Calculated properties

formula, symmetry, system, functional, remark, result
W2PtPd3, "Pmm2, No. 25", -, r²SCAN, without LO-TO splitting, highest optical phonon frequency at Γ 221 1/cm
MgSn2Bi2, "Cmc21, No. 36", -, GGA-PBEsol, doubtful, N(E) within ~0.4 eV of EF 0.436 states/eV per atom
Hf2SnS3Se3, P3m1, +1.5% biaxial strain in the (0001) plane, HSE06+D3(BJ), -, computed energy gap 1.03 eV
RbCdInI6, P312, -, GGA-PBEsol, -, orientationally averaged effective hole mass (harmonic average) 1.087 m_e; arithmetic mean of the Voigt and Reuss shear moduli 3.95 GPa; isotropic Young's modulus in the Voigt–Reuss–Hill (VRH) scheme 10.55 GPa; elastic constant C11 22.58 GPa; elastic constant C12 11.32 GPa